According to r²SCAN, B4-type GaN with 50% of its cation sites occupied by Sc, columnar dopant ordering along the c axis (stress-free, Ga24Sc24N48 cell, single domain) (remark: not checked against measurements) has a piezoelectric modulus e33 of 2.20 C/m2, a piezoelectric modulus e31 of -0.55 C/m2, a piezoelectric modulus e15 of -0.19 C/m2 and an e31,f of -2.08 C/m2.
At the LAK on r2SCAN geometries level, an O atom (bonded to 3 In and 1 Ga at 2.03 to 2.26 Å) in a-InGaO (In:Ga = 1:2) (defect-free, quenched sample 2) (remark: such values missed their lab check; a learned potential made the glass) shows a ¹⁷O quadrupole coupling constant (C_Q) of 2.12 MHz.
At the PBE0-D3(BJ)/SMD//B3LYP-D4 level, the aqueous reaction H2O + H4O4Si2 (SMILES O[Si]1(O)O[SiH2]O1) → Si(OH)3(OSiH2OH) (undissociated molecules at 1 mol/L in pure water, no explicit solvent) (remark: checked against only a few measurements) shows a reaction Gibbs energy ΔrG at 25 °C of -82.4 kJ mol⁻¹.
According to r2SCAN+rVV10//rev-vdW-DF2, the elementary step *RuCl4 + *BH2 → *RuCl3 + *BH2Cl on the Ru(0001) surface (remark: this method puts whole depositions too far uphill) has a reaction energy for separately adsorbed reactants and products of 0.56 eV.
According to HSE06 on r2SCAN geometries, an O atom (bonded to 2 In and 1 Zn; 3.81 Å from the defect) at interstitial H (charge -1; as a hydroxyl; nearest metals Zn at 2.3 Å, Ga at 2.5 Å, Zn at 2.6 Å, In at 2.8 Å and Zn at 2.9 Å) in amorphous multicomponent oxide with In, Ga and Zn cations in a mole ratio of 4:2:3 (remark: such values missed their lab check; a learned potential made the glass; it may ionize in a larger cell; metals trap two of the electrons, and in HSE06 such forms are almost never as stable as charge +1; includes a lasting rearrangement of the glass) has a ¹⁷O quadrupole coupling constant (C_Q) of 4.19 MHz.
At the B2GP-PLYP-D3(BJ)//ωB97X-D3(BJ) level, the gas-phase ion-pair formation e⁻ + RuCpEt(CO) → RuCpEt⁻ + CO⁺ + e⁻ (remark: not checked against measurements) shows a thermodynamic energy threshold E_thr at 0 K of 16.04 eV.
According to r²SCAN, Mn at the Σ27 (115)[1-10] symmetric tilt grain boundary in fcc Cu (substituting for Cu 2.0 Å from the boundary plane, one solute atom per 1.00 nm²) (remark: this method missed its lab check) has an E_seg relative to a substitutional site in bulk Cu (negative if bound) of -0.05 eV.
According to r2SCAN+rVV10, ZnMe2 adsorbed on bare Ir(111) (coverage 0.98 per nm², reacted: split into ZnCH3 (on Ir) and CH3 (on Ir), 1 Zn-C bond opened) has a length of the shortest adsorbate-to-surface Zn-Ir bond of 2.59 Å and a length of the shortest adsorbate-to-surface C-Ir bond of 2.11 Å.